First-principles data

Within r2SCAN meta-GGA, AgTi2(PO4)3 in R-3c is found to have an atomic volume of 13 A^3/atom.
La<sub>3</sub>BiO<sub>3</sub> in C2/m was studied in r2SCAN meta-GGA (remark: without LO-TO splitting), where its highest Γ-point phonon frequency equals 457 cm-1.
Within r2SCAN meta-GGA, Hf2GaSb3 in P-4m2 is found to have an ω<sub>p</sub> of 4.1 eV, an rms Fermi velocity √⟨v_F²⟩ of 0.66 ×10⁶ m/s, a sum of the spin-up and spin-down DOS at the Fermi energy of 0.33 per eV per atom, an electron-phonon coupling strength of 0.43, a transport EPC parameter of 0.43 and a phonon energy at 50% of the integrated transport EPC strength λ<sub>tr</sub> of 13 meV.
Within r2SCAN meta-GGA, Sr<sub>3</sub>Al<sub>2</sub>P<sub>4</sub> in C2/c is found to have an average on-site force constant of Sr of 73 N/m, an average on-site force constant of Al of 151 N/m and an average on-site force constant of P of 127 N/m.
Within r2SCAN meta-GGA, Cd<sub>2</sub>BeO<sub>3</sub> in Cmc2<sub>1</sub> is found to have a specific heat c<sub>v</sub> at 298 K of 0.400 kJ/(kg K).
Within r²SCAN + spin-orbit coupling, electron carriers in Ag<sub>3</sub>WO<sub>3</sub>F<sub>3</sub> in R3 is found to have a thermopower at 300 K for a doping level of 1e+18 cm⁻³ of -446 μV/K, a thermopower at 300 K for a doping level of 1e+19 cm⁻³ of -253 μV/K, a thermopower at 300 K for a doping level of 1e+20 cm⁻³ of -92 μV/K and a thermopower at 300 K for a doping level of 1e+21 cm⁻³ of -24 μV/K.
Ba<sub>2</sub>Sc<sub>2</sub>O<sub>5</sub> in Ima2 (for T = 300 K) was studied in r2SCAN meta-GGA, where its median MFP of heat-carrying phonons equals 45 nm, its v<sub>median</sub> of heat-carrying phonons equals 2.9 km s⁻¹ and its median lifetime of heat-carrying phonons equals 15 ps.
Ag<sub>2</sub>FeAlO<sub>4</sub> in P-3m1 was studied in r²SCAN+U, where its average on-site force constant of Ag equals 145 N/m, its average on-site force constant of Fe equals 259 N/m, its average on-site force constant of Al equals 264 N/m and its average on-site force constant of O equals 220 N/m.
CuGaTeS in I2<sub>1</sub>2<sub>1</sub>2<sub>1</sub> was studied in HSE06 hybrid DFT, where its ε<sub>inf</sub> equals 8.11, its optical index n equals 2.85, its optical birefringence equals 0.022, its sub-gap reflectivity R equals 0.231 and its electronic contribution to the polarizability equals 15.3 Å³ per formula unit.
Within HSE06 hybrid DFT, Mg<sub>3</sub>Si<sub>9</sub>B<sub>36</sub>C in R3m is found to have an ε<sub>inf</sub> of 8.54, an optical index n of 2.92, an optical birefringence of 0.072, a sub-gap reflectivity R of 0.240 and an electronic contribution to the polarizability of 82.1 Å³ per formula unit.
Within r2SCAN meta-GGA, Cu3TaSe2S2 in Cmm2 is found to have a specific heat c<sub>v</sub> at 298 K of 0.311 kJ/(kg K).
Electron carriers in BaCa<sub>2</sub>Y<sub>6</sub>O<sub>12</sub> in P-6 was studied in HSE06 + spin-orbit coupling, where its thermopower at 300 K for a doping level of 1e+18 cm⁻³ equals -538 μV/K, its thermopower at 300 K for a doping level of 1e+19 cm⁻³ equals -343 μV/K, its thermopower at 300 K for a doping level of 1e+20 cm⁻³ equals -166 μV/K and its thermopower at 300 K for a doping level of 1e+21 cm⁻³ equals -12 μV/K.
Within r2SCAN meta-GGA, Cu8O7 in Cm (at 300 K) is found to have a frequency at 50% cumulative lattice thermal conductivity for 100 nm grains of 62 cm-1 and a frequency at 90% cumulative lattice thermal conductivity for 100 nm grains of 168 cm-1.
In experiments on Ni2Si (Pnma), the thermal conductivity is 25 W/(m K) (298 K). delta-Ni<sub>2</sub>Si (for T = 300 K) was studied in r2SCAN meta-GGA (remark: metallic, and in good metals electrons carry most of the heat; the lattice part leaves out scattering by electrons, so may be too high), where its electronic thermal conductivity from the Wiedemann–Franz law at 300 K equals 40 W/mK, its κ<sub>L</sub> along a equals 3.8 W/mK, its lattice thermal conductivity κ<sub>l</sub> in the b direction equals 5.7 W/mK and its LTC along the c-axis equals 4.4 W/mK.
YScO<sub>3</sub> in P6<sub>3</sub>cm was studied in r2SCAN meta-GGA, where its strongest IR peak position equals 306 cm-1, its IR intensity of the most intense mode equals 1239 km/mol, its IR intensity summed over all modes equals 4813 km/mol and its ω<sub>LO</sub>,max equals 714 cm-1.
Within r2SCAN meta-GGA, Ga<sub>3</sub>VO<sub>7</sub> in R3m is found to have a maximum Pockels coefficient r<sub>max</sub> of 4.62 pm/V, a largest product of the cubed refractive index and the Pockels coefficient of 35.3 pm/V and a highest n³r normalized by the relative permittivity in the field direction of 4.17 pm/V.